DFT results

PBEsol gives the (001) surface of BaPd8P2 (C2/m) (22.5 Å film) a work function of 4.86 eV.